Calculated properties

pristine Pt(111), B atom (in B2H3; bonded to 2 H and B, and to 2 Pt of the surface; one of 2 alike) of reacted B2H6 (split into B2H3 (on Pt) and 3 × H (on Pt)), adsorbed at a surface density of 0.94 × 10¹⁴ per cm² by r2SCAN ΔSCF on r2SCAN+rVV10 geometries (remark: its lab check passed, but had no case like this; other products may be lower) → B 1s BE (vs. EF, one-point calibration to experiment) 188.79 eV
Si0.5Ge0.5(100)-(2×1), with one H on each dimer atom, B atom (bonded to 4 H, and to Si of the surface) of intact adsorbed BH3, coverage 0.82 per nm² by PBEsol ΔSCF on r2SCAN+rVV10 geometries (remark: its lab check passed, but had no case like this; one random arrangement of the alloy) → B 1s core ionization energy (relative to the vacuum level of the surface with no adsorbate, calibrated using one experimental peak) 193.13 eV
α-cristobalite SiO2(101) surface with 4.9 OCH3 groups per nm², B atom (in BCl2; bonded to 2 Cl, and to O of the surface) of reacted BCl3 (split into BCl2 (on O) and CH3Cl (with CH3 from the slab, with no bond to the surface)), adsorbed at a surface density of 0.61 × 10¹⁴ per cm² by PBEsol ΔSCF on r2SCAN+rVV10 geometries (remark: its lab check passed, but had no case like this; other products may be lower) → B 1s core ionization energy (relative to the vacuum level of the surface with no adsorbate, calibrated using one experimental peak) 198.06 eV